Simulation summary

[HSE06+D3] cubic Rn in Im-3m, No. 229, pressure: 1.5 GPa: theoretical direct gap E_g,dir = 5.798 eV